Calculated properties

- Mg₃ZnGe₂O₈ in R3̄m, no. 166: DFT (r2SCAN) (remark: without LO-TO splitting) highest phonon wavenumber at q = 0 (without LO–TO splitting) 768 1/cm
- Co₃N in P6₃22, no. 182: MACE-MPA-0 (machine-learned potential) average volume per atom 9.4 Å³ per atom
- wurtzite-stannite Ag₂ZnSiS₄, biaxially strained by +2% in the (001) plane, cell otherwise fixed: DFT (PBEsol) (remark: doubtful) direction-averaged optical dielectric constant 6.727, polarization-averaged long-wavelength refractive index 2.594
- Cd5SSe2Te2 in R3m: DFT (LDA) average volume per atom 23.2 Å³ per atom
- PH₄Br in P4/nmm, no. 129, [100], [001] shear strain component = +1.5%: r2SCAN+D3(BJ) (remark: without LO-TO splitting) highest phonon wavenumber at q = 0 (without LO–TO splitting) 2475 1/cm
- IrSF in P3m1, no. 156, P = 4 GPa: PBEsol+D3(BJ)-ATM+SOC average volume per atom 13.9 Å³ per atom
- AgCu2AsS4 in I-42m: DFT (r2SCAN) (remark: without LO-TO splitting) highest phonon wavenumber at q = 0 (without LO–TO splitting) 345 1/cm
- Ti₃Co₂Cu in P4/mmm, no. 123, (001) in-plane biaxial strain of +1.5%: PBEsol+DMFT long-time d-shell moment in the paramagnet (maximum over sites) 0.420 μ_B, highest instantaneous on-site magnetic moment of the d electrons 1.657 μ_B, QP mass enhancement 1.482
- ScBiSe in I4/mmm, no. 139: SOGGA11 lowest ω_opt(Γ) (< 0 if imaginary) -36.51 1/cm
- pyrite-type GeN₂, biaxially strained by +1.5% in the (001) plane, cell otherwise fixed: r2SCAN+D3(BJ) static ε_r 15.6
- Sc₄P₃S in Cmmm, no. 65: DFT (r2SCAN) average volume per atom 18.5 Å³ per atom
- AsSI in P2₁/m, no. 11: PBEsol+D3(BJ) m_e* 0.21 m_0
- Ni₂SnSb in P6̄m2, no. 187: DFT (PBEsol) basal-plane ρλ 7.821 10⁻¹⁶ Ω m², out-of-plane (c-axis) ρλ product 15.93 10⁻¹⁶ Ω m²
- Zr₂S₃Te in P3m1, no. 156, biaxially strained by +1% in the (0001) plane, cell otherwise fixed: r2SCAN+rVV10 lowest ω_opt(Γ) (< 0 if imaginary) 25.02 1/cm
- Hf₂ZrTa₃Mn₆ in Cmmm, no. 65: r2SCAN+rVV10 average volume per atom 14.8 Å³ per atom
- LiIn4F5 in I4/m: r2SCANh+SOC calculated band gap E_g 1.37 eV
- Ba₂CaWO₆ in C2/m, no. 12, -1% uniaxial strain parallel to [001]: DFT (PBEsol) direction-averaged optical dielectric constant 4.589, polarization-averaged long-wavelength refractive index 2.142
- GdGa₃O₆ in C2/m, no. 12: DFT (r2SCAN) enthalpy of formation -2.40 eV atom⁻¹
- Ba₂YO₄ in I4/mmm, no. 139, in the Ba₂InO₄ lattice: DFT (r2SCAN) density of states within about 0.2 eV of the Fermi energy 1.026 states/eV per atom
- MgMoAu2 in P4/mmm, on the lattice of MgMoIr2: DFT (r2SCAN) (remark: doubtful) ħω_p,c 3.669 eV
- NaAgLiSb in P6₃mc, no. 186: vdW-DF-cx enthalpy of formation -0.32 eV atom⁻¹
- LiSr₂CuSb₂ in P6̄m2, no. 187: PET-MAD-S 1.6 (machine-learned potential) enthalpy of formation -0.97 eV atom⁻¹
- CaGeAs2O8 in C2/m: hybrid DFT (HSE06) calculated minimum vertical band gap 4.895 eV
- MgAg₂TiSe₄ in I4̄, no. 82: HISS average volume per atom 26.1 Å³ per atom